Simulation summary

C$_{14}$H$_4$Se$_{12}$ in P2$_1$, same cell size and shape as C$_{14}$H$_4$S$_{12}$ by LDA => effective mass of electrons 3.51 m₀
ThSi2-type yttrium disilicide in I4$_1$/amd by GAM => formation energy per atom -0.45 eV atom⁻¹